formula, symmetry, case, method, remark, substitution energy E_sub [eV]
Ge3Si3N8, Imm2, "S substituting for N (site 4 of 4), 1 in 16", PBE+D3(BJ), doubtful: it includes the strain energy of another functional's geometry, 3.58
monoclinic Sn2Si4C5Ge, Pm, "bismuth at the tin position (4-fold site), substitution level 1/4", r2SCAN, -, 0.88
monoclinic ordered GeS0.5Se0.25Te0.25, Pm, "iodine at the tellurium position, substitution level 1/4", optB86b-vdW, doubtful: it includes the strain energy of another functional's geometry, 0.01
monoclinic ordered In0.4Ga0.2Al0.4Sb, Cm, "cadmium at the indium position, substitution level 1/6", PBEsol, doubtful, 0.40
wurtzite ZnS, -, "arsenic at the sulfur position, substitution level 1/18", PET-OMAD-S (machine-learned potential), -, 2.37
cubic ordered Ba0.5Sr0.5Ti0.5Zr0.5O3, F-43m, "bismuth at the titanium position, substitution level 1/4", PBE, doubtful: it includes the strain energy of another functional's geometry, 7.97
trigonal NbWSe2Te2, P3m1, "molybdenum at the tungsten position, substitution level 1/4", PET-OMat-S (machine-learned potential), doubtful: it includes the strain energy of another functional's geometry, -0.52
AuBe5-type HfNi5, -, "platinum at the nickel position (16-fold site), substitution level 1/20", PET-OMat-S (machine-learned potential), -, -1.03